Task: estimate the HISS result for tetragonal GaHfV(100) surface (No. 129) (5.5 Å film).
Answer: theoretical energy gap 0.00 eV

Q: What does PBEsol give for Hf on the vanadium site (Hf_V) in orthorhombic C3Ti5V (No. 65) (1 in 4)?
A: The DOS within ~0.4 eV of E_F is 0.656 states/eV per atom.

Q: What does r2SCAN give for trigonal C2Nb3Sn2Ti (No. 156)?
A: The a-axis length is 3.248 Å and the lattice constant c is 13.73 Å.

Task: estimate the rVV10 result for Mn on the As site (Mn_As) (6-fold site) in monoclinic diarsenic triselenide (No. 12) (1 in 12).
Answer: total spin moment per cell 4 μ_B and largest single-site spin moment (m_max) 3.589 μ_B

Q: What does HSE06 give for In on the Tl site (In_Tl) in trigonal PdTlY (No. 157) (1 in 9)?
A: The ΔE_sub is -0.48 eV.

Task: estimate the r2SCAN result for rhombohedral Cu3Ni2Ru2(11-20) surface (No. 160) (3.9 Å film) (remark: doubtful).
Answer: largest single-site spin moment (m_max) 1.761 μ_B

Q: What does OFR2 give for tetragonal lead diselenide (No. 140)?
A: The theoretical E_gap (HOMO-LUMO) is 0.000 eV.

Q: What does HSE06 give for orthorhombic CoNiPt2(110) surface (No. 25) (6.5 Å film) (remark: doubtful: the cells may be in different spin or electronic states, so their differences needn't come from the stated change)?
A: The magnetic moment per atom is 1.02 μB/atom.